Simulation summary

Task: estimate the RPBE//r²SCAN+rVV10 result for the reaction Li* + F* + HI(g) → LiI* + HF(g) at a top Li atom (originally bonded to 5 F) on (100)-oriented LiF surface (1.18 nm^2 surface supercell) (remark: not checked against measurements).
Answer: energy change on ligand uptake 0.63 eV

Task: estimate the ωB97M(2)//PBE0-D3(BJ) result for the gas-phase reaction Zr(NEt2)4 → ZrH(NEt2)3 + EtN=CHMe (remark: not checked against measurements).
Answer: heat of reaction at 298 K (ΔH, negative if exothermic) 163.1 kJ/mol

Q: What does r²SCAN ΔSCF give for an In atom (with a share of the trapped electrons; neighbours O at 2.13, 2.21, 2.22 and 2.42 Å; nearest metal Ga at 2.69 Å; 2.03 Å from the defect) at an O vacancy (charge 0; the missing O was bonded to 1 In, 1 Ga and 1 Zn; nearest metals Ga at 1.4 Å, Zn at 2.0 Å, In at 2.0 Å, In at 3.3 Å and Zn at 3.4 Å) in amorphous In-Ga-Zn oxide (In:Ga:Zn = 2:3:1) (remark: not checked against measurements; a learned potential made the glass)?
A: The XPS chemical shift ΔE_b of the In 3d level relative to its mean in the defect-free film is -0.31 eV.

Task: estimate the r²SCAN-D4/SMD//B3LYP-D4 with 12 explicit outer waters result for the aqueous equilibrium [Ge(HO2)(OH)3(H2O)] + H2O2 ⇌ [Ge(HO2)2(OH)2(H2O)] + H2O (ligand, in any protonation state: peroxide) (remark: not checked against measurements, and ωB97M-V/SMD's mean absolute error on binding constants is 1.8 log units).
Answer: log K_eq at 25 °C -3.2

Task: estimate the rev-vdW-DF2 result for dissociation of adsorbed CH3CH(CH3)NCHCNC(CH2)CH3 into adsorbed CH3CH(CH2)NCHCNC(CH2)CH3 and an adsorbed H atom on Ni-terminated δ-Ni2Si(100) (axes b < a < c).
Answer: r(C···H) of the scissile bond in the transition structure 1.64 Å, magnitude of the TS imaginary frequency with the slab atoms held fixed 865 cm-1, q_Bader(ads) at the TS -1.11 e and E_ZPE(TS) − E_ZPE(IS) -0.15 eV

Q: What does ωB97M-V//ωB97X-D3(BJ) give for the gas-phase dissociation i-C3F7I⁻ → i-C3F7 + I⁻ (parent molecule: heptafluoro-2-iodopropane) (remark: not checked against measurements)?
A: The 0 K dissociation energy is 0.94 eV.

Q: What does PBE0-D3(BJ)//ωB97X-D3(BJ) give for the gas-phase dissociative electron attachment e⁻ + Ge(SMe)4 → Ge(SMe)3⁻ + SMe (remark: not checked against measurements)?
A: The reaction threshold energy from thermochemistry at 0 K is 0.51 eV.

Task: estimate the HSE06 result for substitutional Cl (Cl_C) in cubic diamond (C) (remark: a charge may not be stable).
Answer: lowest stable charge state -2 e